{"compound": "orthorhombic Hf3Cu4Ga4", "space_group": "Immm", "method": "r2SCAN", "reflectance at a wavelength of 450 nm [%]": 48, "reflectance at a wavelength of 550 nm [%]": 51, "reflectance at a wavelength of 633 nm [%]": 51, "reflectance at a wavelength of 650 nm [%]": 51}
{"compound": "hexagonal BaPd2Cu3", "space_group": "P6/mmm", "method": "r2SCAN", "reflectance at a wavelength of 450 nm [%]": 49, "reflectance at a wavelength of 550 nm [%]": 49, "reflectance at a wavelength of 633 nm [%]": 52, "reflectance at a wavelength of 650 nm [%]": 53}
{"compound": "trigonal Pt2RhTe6", "space_group": "P-31m", "method": "r²SCAN+rVV10", "reflectance at a wavelength of 450 nm [%]": 60, "reflectance at a wavelength of 550 nm [%]": 60, "reflectance at a wavelength of 633 nm [%]": 59, "reflectance at a wavelength of 650 nm [%]": 59}
{"compound": "rhombohedral MgIr5", "space_group": "R32", "method": "r2SCAN", "reflectance at a wavelength of 450 nm [%]": 64, "reflectance at a wavelength of 550 nm [%]": 64, "reflectance at a wavelength of 633 nm [%]": 63, "reflectance at a wavelength of 650 nm [%]": 64}
{"compound": "monoclinic Ga3Sn4", "space_group": "C2/m", "method": "r2SCAN", "reflectance at a wavelength of 450 nm [%]": 92, "reflectance at a wavelength of 550 nm [%]": 91, "reflectance at a wavelength of 633 nm [%]": 91, "reflectance at a wavelength of 650 nm [%]": 91}
{"compound": "monoclinic Zr8ON2", "space_group": "C2/m", "method": "r2SCAN", "reflectance at a wavelength of 450 nm [%]": 50, "reflectance at a wavelength of 550 nm [%]": 51, "reflectance at a wavelength of 633 nm [%]": 51, "reflectance at a wavelength of 650 nm [%]": 50}
{"compound": "orthorhombic ZrMoSi", "space_group": "Pmmn", "method": "r2SCAN", "reflectance at a wavelength of 450 nm [%]": 54, "reflectance at a wavelength of 550 nm [%]": 55, "reflectance at a wavelength of 633 nm [%]": 53, "reflectance at a wavelength of 650 nm [%]": 54}
{"compound": "orthorhombic Y3Ag3Zn8", "space_group": "Immm", "method": "r2SCAN", "reflectance at a wavelength of 450 nm [%]": 59, "reflectance at a wavelength of 550 nm [%]": 64, "reflectance at a wavelength of 633 nm [%]": 68, "reflectance at a wavelength of 650 nm [%]": 69}
{"compound": "tetragonal Sc3AuGa2", "space_group": "P4/mmm", "method": "r2SCAN", "reflectance at a wavelength of 450 nm [%]": 50, "reflectance at a wavelength of 550 nm [%]": 55, "reflectance at a wavelength of 633 nm [%]": 57, "reflectance at a wavelength of 650 nm [%]": 58}
{"compound": "monoclinic Ni2RhBi4", "space_group": "C2/m", "method": "r2SCAN", "reflectance at a wavelength of 450 nm [%]": 54, "reflectance at a wavelength of 550 nm [%]": 56, "reflectance at a wavelength of 633 nm [%]": 59, "reflectance at a wavelength of 650 nm [%]": 60}
{"compound": "tetragonal SrAg2Al2", "space_group": "I4/mmm", "method": "r2SCAN", "reflectance at a wavelength of 450 nm [%]": 63, "reflectance at a wavelength of 550 nm [%]": 73, "reflectance at a wavelength of 633 nm [%]": 71, "reflectance at a wavelength of 650 nm [%]": 71}
{"compound": "Y8CAs4S3", "space_group": "R-3m", "method": "r2SCAN", "reflectance at a wavelength of 450 nm [%]": 28, "reflectance at a wavelength of 550 nm [%]": 29, "reflectance at a wavelength of 633 nm [%]": 27, "reflectance at a wavelength of 650 nm [%]": 27}
{"compound": "orthorhombic Mg2Rh3Al", "space_group": "Cmmm", "method": "r2SCAN", "reflectance at a wavelength of 450 nm [%]": 50, "reflectance at a wavelength of 550 nm [%]": 54, "reflectance at a wavelength of 633 nm [%]": 54, "reflectance at a wavelength of 650 nm [%]": 54}
{"compound": "tetragonal Ni3Pt2", "space_group": "I4/mmm", "method": "r2SCAN", "reflectance at a wavelength of 450 nm [%]": 67, "reflectance at a wavelength of 550 nm [%]": 67, "reflectance at a wavelength of 633 nm [%]": 73, "reflectance at a wavelength of 650 nm [%]": 74}
{"compound": "cubic Ni20Zn3B6", "space_group": "Fm-3m", "method": "r2SCAN", "reflectance at a wavelength of 450 nm [%]": 45, "reflectance at a wavelength of 550 nm [%]": 59, "reflectance at a wavelength of 633 nm [%]": 63, "reflectance at a wavelength of 650 nm [%]": 64}
{"compound": "Ti6NSe2", "space_group": "C2/m", "method": "r2SCAN", "reflectance at a wavelength of 450 nm [%]": 51, "reflectance at a wavelength of 550 nm [%]": 54, "reflectance at a wavelength of 633 nm [%]": 56, "reflectance at a wavelength of 650 nm [%]": 57}
{"compound": "Cu7Ag", "space_group": "P4/mmm", "method": "r2SCAN", "reflectance at a wavelength of 450 nm [%]": 58, "reflectance at a wavelength of 550 nm [%]": 67, "reflectance at a wavelength of 633 nm [%]": 73, "reflectance at a wavelength of 650 nm [%]": 75}
{"compound": "tetragonal NiRhIn2", "space_group": "P4/mmm", "method": "r2SCAN", "reflectance at a wavelength of 450 nm [%]": 38, "reflectance at a wavelength of 550 nm [%]": 44, "reflectance at a wavelength of 633 nm [%]": 47, "reflectance at a wavelength of 650 nm [%]": 48}
{"compound": "monoclinic Ca3LaIr", "space_group": "C2/m", "method": "r2SCAN", "reflectance at a wavelength of 450 nm [%]": 35, "reflectance at a wavelength of 550 nm [%]": 47, "reflectance at a wavelength of 633 nm [%]": 56, "reflectance at a wavelength of 650 nm [%]": 57}
{"compound": "orthorhombic Sr3Ni2", "space_group": "Cmmm", "method": "r2SCAN", "reflectance at a wavelength of 450 nm [%]": 51, "reflectance at a wavelength of 550 nm [%]": 50, "reflectance at a wavelength of 633 nm [%]": 48, "reflectance at a wavelength of 650 nm [%]": 48}
{"compound": "tetragonal Y2Sc2Ga2O", "space_group": "I4/mmm", "method": "r2SCAN", "reflectance at a wavelength of 450 nm [%]": 39, "reflectance at a wavelength of 550 nm [%]": 50, "reflectance at a wavelength of 633 nm [%]": 50, "reflectance at a wavelength of 650 nm [%]": 50}
{"compound": "hexagonal Hf6IrAl2", "space_group": "P-62m", "method": "r2SCAN", "reflectance at a wavelength of 450 nm [%]": 48, "reflectance at a wavelength of 550 nm [%]": 49, "reflectance at a wavelength of 633 nm [%]": 49, "reflectance at a wavelength of 650 nm [%]": 50}
{"compound": "TiMoAl2", "space_group": "P4/mmm", "method": "r2SCAN", "reflectance at a wavelength of 450 nm [%]": 49, "reflectance at a wavelength of 550 nm [%]": 58, "reflectance at a wavelength of 633 nm [%]": 59, "reflectance at a wavelength of 650 nm [%]": 59}
{"compound": "tetragonal Y3Rh2B2N3", "space_group": "I4/mmm", "method": "r2SCAN", "reflectance at a wavelength of 450 nm [%]": 32, "reflectance at a wavelength of 550 nm [%]": 31, "reflectance at a wavelength of 633 nm [%]": 35, "reflectance at a wavelength of 650 nm [%]": 36}